Simulation summary

| Crystal | Symmetry | System | Method | N(E) within ~0.4 eV of E_F [states/eV per atom] |
|---|---|---|---|---|
| HfNb2C3 | P-3m1 | Ta substituting for Nb, 1 in 8 | HSE06 | 0.240 |